Computed values

A C substitutional on O neighboring a Zr substitutional on Si in α-quartz SiO2 was studied in hybrid DFT (HSE06) (remark: C_O–Zr_Si(+3) has rearranged away from the named sites; C_O–Zr_Si(+3) may not be converged), where its association energy (energy released on pairing) for (C(O)–Zr(Si))^{3+} formed from C(O)^{2+} + Zr(Si)^{0} + h⁺ equals 2.30 eV. Within r2SCAN with HSE06 band edges, a Zn-on-Ba antisite in Ba2ZnN2 (I4/mmm) is found to have a ZPL of the conduction-band-to-defect transition (initial charge state +2) of 0.65 eV, a Franck-Condon shift d_FC for capture of an electron by a center of charge +2 of 0.46 eV, a ⟨ħω⟩ (e⁻ capture, initial q = +2) of 70 meV and a classical barrier for nonradiative electron capture in the +2 charge state of 0.02 eV.